{"compound": "MgCdS2", "space_group": "C2/m", "method": "DFT-r2SCAN", "atomic volume [Å³ per atom]": 19.1}